Computed values

Within r2SCAN+rVV10, K2PdSe4V (Fddd, No. 70) is found to have an interband ε2 (3 eV) of 5.9 and an interband ε2 (5 eV) of 4.1.
ordered YPd2Sn0.5Ge1.5 (P-4m2, No. 115) was studied in DFT (r2SCAN), where its interband ε2 (0.5 eV) equals 44, its interband ε2 (0.75 eV) equals 25, its interband ε2 (1 eV) equals 24, its interband ε2 (1.25 eV) equals 21, its interband ε2 (1.5 eV) equals 23 and its interband ε2 (2 eV) equals 9.6.
Within DFT (r2SCAN), GaNi4Y (P-6m2, No. 187) is found to have an interband ε2 (0.5 eV) of 110, an interband ε2 (0.75 eV) of 61, an interband ε2 (1 eV) of 46, an interband ε2 (1.25 eV) of 34, an interband ε2 (1.5 eV) of 31 and an interband ε2 (2 eV) of 19.
Within DFT (r2SCAN), B2C2Lu (P4/mbm, No. 127) is found to have an interband ε2 (3 eV) of 4.7 and an interband ε2 (5 eV) of 4.9.
AlNb3Ti4 (P4/mmm, No. 123) was studied in DFT (r2SCAN), where its interband ε2 (0.5 eV) equals 114, its interband ε2 (0.75 eV) equals 92, its interband ε2 (1 eV) equals 62, its interband ε2 (1.25 eV) equals 45, its interband ε2 (1.5 eV) equals 35 and its interband ε2 (2 eV) equals 21.
Within r2SCAN+rVV10, Bi5TeY6 (C2/m, No. 12) is found to have an interband ε2 (0.5 eV) of 0.34, an interband ε2 (0.75 eV) of 0.47, an interband ε2 (1 eV) of 3.0, an interband ε2 (1.25 eV) of 7.0, an interband ε2 (1.5 eV) of 8.4 and an interband ε2 (2 eV) of 12.
GeLaNRh2 (Cmcm, No. 63) was studied in DFT (r2SCAN), where its interband ε2 (3 eV) equals 9.2 and its interband ε2 (5 eV) equals 6.9.
Within DFT (r2SCAN), LaRuIn (Pnma) is found to have an interband ε2 (3 eV) of 16 and an interband ε2 (5 eV) of 6.6.
Within DFT (r2SCAN), AuBa2CaO6 (Fm-3m, No. 225) is found to have an interband ε2 (0.5 eV) of 3.6, an interband ε2 (0.75 eV) of 2.8, an interband ε2 (1 eV) of 2.5, an interband ε2 (1.25 eV) of 0.77, an interband ε2 (1.5 eV) of 1.1 and an interband ε2 (2 eV) of 0.00.
Within DFT (r2SCAN), Ca3Si4Zn4 (Immm, No. 71) is found to have an interband ε2 (3 eV) of 26 and an interband ε2 (5 eV) of 5.8.
Within r2SCAN+rVV10, AsLa2Te (P4/mmm, No. 123) is found to have an interband ε2 (0.5 eV) of 1.1, an interband ε2 (0.75 eV) of 2.3, an interband ε2 (1 eV) of 1.0, an interband ε2 (1.25 eV) of 0.58, an interband ε2 (1.5 eV) of 1.6 and an interband ε2 (2 eV) of 4.6.
Within DFT (r2SCAN), GaSn4 (C2/m, No. 12) is found to have an interband ε2 (3 eV) of 7.6 and an interband ε2 (5 eV) of 1.9.
Ge2RuZr2 (C2/m, No. 12) was studied in DFT (r2SCAN), where its interband ε2 (3 eV) equals 15 and its interband ε2 (5 eV) equals 11.
Within DFT (r2SCAN), C3SiV4 (P63/mmc, No. 194) is found to have an interband ε2 (0.5 eV) of 26, an interband ε2 (0.75 eV) of 38, an interband ε2 (1 eV) of 61, an interband ε2 (1.25 eV) of 43, an interband ε2 (1.5 eV) of 28 and an interband ε2 (2 eV) of 17.
Within DFT (r2SCAN), ZrPd6Pt (P4/mmm) is found to have an interband ε2 (3 eV) of 17 and an interband ε2 (5 eV) of 6.9.
Within DFT (r2SCAN), MgNiRh2 (P4/mmm, No. 123) is found to have an interband ε2 (3 eV) of 11 and an interband ε2 (5 eV) of 4.5.
Ba2Pt6SiP (R-3m) was studied in DFT (r2SCAN), where its interband ε2 (3 eV) equals 13 and its interband ε2 (5 eV) equals 5.5.
Ca3In4Ni8 (P63mc, No. 186) was studied in DFT (r2SCAN), where its interband ε2 (3 eV) equals 9.3 and its interband ε2 (5 eV) equals 4.7.
Ni2VAl (Fm-3m) was studied in DFT (r2SCAN), where its interband ε2 (0.5 eV) equals 61, its interband ε2 (0.75 eV) equals 42, its interband ε2 (1 eV) equals 26, its interband ε2 (1.25 eV) equals 22, its interband ε2 (1.5 eV) equals 17 and its interband ε2 (2 eV) equals 16.
Within DFT (r2SCAN), Cu3SrZn2 (Cmcm, No. 63) is found to have an interband ε2 (3 eV) of 5.6 and an interband ε2 (5 eV) of 4.0.
Within DFT (r2SCAN), Gd4BC2Br3 (P21/m) is found to have an interband ε2 (0.5 eV) of 11, an interband ε2 (0.75 eV) of 5.0, an interband ε2 (1 eV) of 5.2, an interband ε2 (1.25 eV) of 4.0, an interband ε2 (1.5 eV) of 3.3 and an interband ε2 (2 eV) of 4.5.
Within DFT (r2SCAN), Ba2InPt3Sn4 (P-4m2, No. 115) is found to have an interband ε2 (3 eV) of 8.4 and an interband ε2 (5 eV) of 7.0.
Within DFT (r2SCAN), B3Rh6Si (P21/m, No. 11) is found to have an interband ε2 (3 eV) of 11 and an interband ε2 (5 eV) of 10.
Within DFT (r2SCAN), Al2FeY (Cmcm, No. 63) is found to have an interband ε2 (0.5 eV) of 33, an interband ε2 (0.75 eV) of 25, an interband ε2 (1 eV) of 24, an interband ε2 (1.25 eV) of 27, an interband ε2 (1.5 eV) of 28 and an interband ε2 (2 eV) of 20.
Within DFT (r2SCAN), CCr2PZr (Cmcm, No. 63) is found to have an interband ε2 (3 eV) of 14 and an interband ε2 (5 eV) of 10.
ScNi2Sn (P63/mmc) was studied in DFT (r2SCAN), where its interband ε2 (0.5 eV) equals 19, its interband ε2 (0.75 eV) equals 9.6, its interband ε2 (1 eV) equals 18, its interband ε2 (1.25 eV) equals 24, its interband ε2 (1.5 eV) equals 20 and its interband ε2 (2 eV) equals 18.
ordered Ba0.25Sr0.75Cu (P3m1, No. 156) was studied in r2SCAN+rVV10, where its interband ε2 (0.5 eV) equals 74, its interband ε2 (0.75 eV) equals 40, its interband ε2 (1 eV) equals 23, its interband ε2 (1.25 eV) equals 18, its interband ε2 (1.5 eV) equals 17 and its interband ε2 (2 eV) equals 6.6.
Nb2Si2V (P4/mbm, No. 127) was studied in DFT (r2SCAN), where its interband ε2 (3 eV) equals 14 and its interband ε2 (5 eV) equals 12.
Within DFT (r2SCAN), In4Pt4Sr3 (Immm, No. 71) is found to have an interband ε2 (0.5 eV) of 65, an interband ε2 (0.75 eV) of 36, an interband ε2 (1 eV) of 34, an interband ε2 (1.25 eV) of 28, an interband ε2 (1.5 eV) of 23 and an interband ε2 (2 eV) of 13.
AgCu4Zn8 (I4/mmm, No. 139) was studied in DFT (r2SCAN), where its interband ε2 (0.5 eV) equals 81, its interband ε2 (0.75 eV) equals 65, its interband ε2 (1 eV) equals 47, its interband ε2 (1.25 eV) equals 61, its interband ε2 (1.5 eV) equals 47 and its interband ε2 (2 eV) equals 28.
Within DFT (r2SCAN), Al2CuLa2 (C2/m, No. 12) is found to have an interband ε2 (3 eV) of 11 and an interband ε2 (5 eV) of 6.7.
Within DFT (r2SCAN), HfNiPd (Amm2, No. 38) is found to have an interband ε2 (0.5 eV) of 44, an interband ε2 (0.75 eV) of 29, an interband ε2 (1 eV) of 22, an interband ε2 (1.25 eV) of 20, an interband ε2 (1.5 eV) of 23 and an interband ε2 (2 eV) of 19.